First-principles data

[DFT (r2SCAN)] GaSi (P-1): density = 4.08 g/cm³, energy above competing phases = 25 meV/atom, cohesive energy = 3.73 eV/atom, states at Fermi level = 0.12 per eV per atom
[DFT (r2SCAN)] CaAgCuCl4 (Pm): volume = 24.9 Å³ per atom